crystal & space group & case & functional & result \\
\hline
Al3 As1 Ga3 P5 & P1, No. 1 & - & DFT-PBE & volume 21.3 Å³/atom \\
Ge2 Pt3 & Cmcm, No. 63 & +1.2% axial strain in the [010] direction & DFT-PBE & density of states within about 0.2 eV of the Fermi level 0.395 states/eV per atom \\
Al1 B2 P2 Sb1 & P3m1, No. 156 & at p = 2.5 GPa & DFT-PBE & change in volume -2.335 % \\
lithium zirconium nitride & P$\bar{3}$m1, No. 164 & - & MACE-MPA-0 (machine-learned potential) & bulk modulus 145 GPa \\
Pb3 Se4 Sn1 & Pm$\bar{3}$m, No. 221 & - & PBE+rVV10L & formation energy -0.54 eV/atom \\
MoFe2Al & Fm-3m & - & r2SCAN+rVV10 & density of states within about 0.2 eV of the Fermi level 0.784 states/eV per atom; mean Fermi velocity 1.915 10⁵ m/s; spin polarisation near the Fermi level 90.58 %; largest spin moment on one atom 0.631 μB \\
As1 Bi1 S6 Sn1 Tl2 & P3, No. 143 & - & SCAN & theoretical band gap 0.97 eV \\
K3Br2I & P-6m2 & - & SevenNet-0 (machine-learned potential) & formation energy -1.76 eV/atom \\